DFT results

Compound & Space group & Method & Effective mass of electrons [m0] \\
\hline
Sc3GaB5Al3N12 & P31m & DFT-PBEsol & 1.27 \\